Simulation summary

compound, symmetry, system, theory, remark, result
amorphous indium gallium zinc oxide with an atomic ratio of In:Ga:Zn = 2:2:1, -, "Ga atom (bonded to 5 O; 3.98 Å from the defect) at interstitial H (charge +1; as a hydroxyl; nearest metals Zn at 2.5 Å, Zn at 2.6 Å, Ga at 2.7 Å, In at 2.7 Å and In at 2.9 Å)", HSE06 on r2SCAN geometries, such values missed their lab check; a learned potential made the glass, C_Q(⁷¹Ga) -17.5 MHz
short-circuited Ru(0001)/Hf0.5Zr0.5O2(111)/Ru(0001) capacitor with a polar Pca2_1 film, -, "6 cation planes thick, ordered alloy, hcp Ru strained to fit the film, abrupt single-domain model, polarization counted from cubic fluorite, with 1/2 O removed and 1/2 N added for each outermost cation at its top interface, polarized away from the top interface", TASK on r2SCAN+rVV10 geometries, not checked against measurements, electric field across the film thickness (negative when opposing the polarisation) 2.8 MV/cm
indium arsenide, -, C on the In site, DD-RSH-CAM, a further charge may be stable; this method missed its lab check, "maximum stable charge state, q_max 1 e; lowest stable defect charge state 0.00 e"
β-silicon nitride, -, "Mn on the Si site, charge +1, spin 1, about Cs symmetry, nucleus: N with 2 Si at 1.75 to 1.76 Å and 1 Mn at 1.78 Å, 1.78 Å from the atom with the most spin, mean of 2 alike", hybrid DFT (HSE06), -, smallest-magnitude principal value of the ¹⁴N hyperfine tensor 1.53 MHz; ¹⁴N principal hyperfine coupling constant (middle by magnitude) -2.70 MHz; ¹⁴N hyperfine A-tensor eigenvalue with the largest absolute value -6.83 MHz; core spin-polarisation contribution to the ¹⁴N Fermi contact term -0.38 MHz
"silicon (111), monolayer chlorine-terminated (one Cl per top Si atom), after 2.6 Cl per nm² are replaced by fluorine", -, "reaction Cl(surface) + HF(g) → F(surface) + HCl(g), 1.15 nm² slab cell", r2SCAN+rVV10, this method missed its lab check on metals, mean differential reaction energy over the range from zero to this coverage -0.18 eV; mean energy of reaction for raising the coverage from 0.9 per nm² to this value -0.18 eV
a single Mo adatom at a close-packed step of Ta(110), -, -, transition-state theory on PBEsol, the same calculation in r2SCAN+rVV10 missed its lab check on barriers, "jump rate per path parallel to the step at its foot, 25 °C 2000 s⁻¹; jump rate per path parallel to the step at its foot, 100 °C 130000 s⁻¹; jump rate per path parallel to the step at its foot, 250 °C 1.5e+07 s⁻¹; jump rate per path parallel to the step at its foot, 400 °C 2.1e+08 s⁻¹"
"Mo(110)/bcc-Ta(110) (coincidence interface, interfacial solute: Cu)", -, "substituting on the most compressed Mo site, one solute atom per 0.63 nm², matched at 9:8 surface cells, rotated by 19.5°, Ta strained by 1.1% and 1.1%", DFT (r2SCAN), "not checked against measurements; an idealized interface, with no sites tried inside the Ta; an atom of the conductor has entered the other material", "solute binding energy relative to a substitutional site in bulk Mo, negative if bound 0.21 eV"
the aqueous cleavage of the Si-O bond of Si(OH)3-OSi(OH)3 (a cluster model of SiO2) by OH⁻ with N(CH3)4⁺, -, "3 further explicit waters, etchant at 1 mol/L, its parts already together, associative path", LC-ωPBE-D3(BJ)/SMD//B3LYP-D4, this method missed its lab check, "free energy of the pre-reaction complex with respect to the isolated reactants at 25 °C -33.3 kJ/mol; first transition-state Gibbs energy referenced to infinitely separated reactants (silicon–oxygen bond formation and 2 hydrogen transfers, 25 °C) 22.4 kJ/mol; ΔG(INT) vs. separated reactants (adduct, 25 °C) -7.5 kJ/mol; Gibbs free energy of TS2 (Si–O bond cleavage) relative to the separated reactants at 25 °C 15.9 kJ/mol; ΔG(separated reactants → product complex) at 25 °C -15.7 kJ/mol"
the reaction Mo(C2H4)Cl4* → MoCl4* + C2H4* on Mo(110), -, -, r2SCAN+rVV10//rev-vdW-DF2, this method puts whole depositions too far uphill, reaction energy with each species adsorbed separately -1.15 eV
Ru(0001) carrying one adatom, -, "reaction Ru(hfac)2* + Hhfac(g) → Ru(hfac)3* + 0.5 H2(g) at the added Ru atom (originally bonded to 3 Ru), 1.57 nm² slab cell", RPBE//r2SCAN+rVV10, not checked against measurements; crowded by its periodic images; its electronic state is in doubt, ΔE_rxn for the ligand-uptake step 0.48 eV
magnesium oxide, -, "C on the Mg site, q = -2, spin moment 2 μB, C relaxed off-site into an interstitial-vacancy-like configuration, defect density 1e20 cm⁻³, without phonon-carrier scattering", HSE06 (partly with r2SCAN force constants) + T-matrix and Boltzmann transport, the same calculation in r2SCAN missed its lab check on dopants that give free carriers; the defect's scattering is probably a little low; leaves out scattering by the defect's spin or reorientation, defect contribution to the mean phonon scattering rate at 2 THz 24 ns⁻¹; defect contribution to the mean phonon scattering rate at 3 THz 260 ns⁻¹; defect contribution to the mean phonon scattering rate at 4 THz 320 ns⁻¹; defect contribution to the mean phonon scattering rate at 6 THz 290 ns⁻¹; defect contribution to the mean phonon scattering rate at 8 THz 250 ns⁻¹; defect contribution to the mean phonon scattering rate at 12 THz 270 ns⁻¹
gas-phase dissociative electron attachment e⁻ + MoO2(Me-amd)2 → MoO2(Me-amd)⁻ + Me-amd, -, "Me-amd: N,N'-dimethylacetamidinato", r2SCAN-D4//ωB97X-D3(BJ), not checked against measurements, thermodynamic threshold energy at 0 K 1.86 eV
zinc blende Ge0.5Si0.5, "F-43m, no. 216", "P on the Ge site, modeled as ordered, q = +1 defects at 1E20/cm³, no phonon scattering by electrons or holes", r2SCAN + T-matrix and Boltzmann transport, "this method missed its lab check on dopants that give free carriers; the real, disordered material conducts heat much less well", "κ_L (300 K, defect mass perturbation only) 95.3 W/(m K); lattice thermal conductivity at room temperature with defect scattering from force-constant changes only 116 W/(m K)"
amorphous indium gallium zinc oxide (In:Ga:Zn = 3:1:1 in atomic ratio) with interstitial hydrogen, -, "+1 charge state, hydroxyl O coordinated to Ga (1.92 Å), Zn (2.03 Å) and In (2.59 Å), H 1.93 Å from its second-nearest O", DFT (r2SCAN), a learned potential made the glass; this method's wavenumbers just missed their lab check, harmonic O-H stretching frequency 3386 1/cm; interatomic distance of the O–H bond 0.984 Å; net charge on H by Bader partitioning 0.61 e
hydroxylated α-Al2O3(0001) (15.3 bridging OH per nm²) with adsorbed Ni(CO)4, -, "undissociated, 0.73 molecules/nm²", r2SCAN+rVV10, not checked against measurements, "electronic adsorption energy ΔE_ads, exothermic negative -0.53 eV"
gaseous TaF5(AsH3), -, name: (arsine)pentafluorotantalum, binary-encounter-Bethe (BEB) theory on Hartree-Fock orbitals with an ωB97M-V threshold, not checked against measurements; Hartree-Fock's electronic state may differ from DFT's, total electron impact ionisation cross-section at 100 eV 11.7 Å²; total electron impact ionisation cross-section at 200 eV 10.5 Å²; total electron impact ionisation cross-section at 500 eV 6.78 Å²; total electron impact ionisation cross-section at 1000 eV 4.29 Å²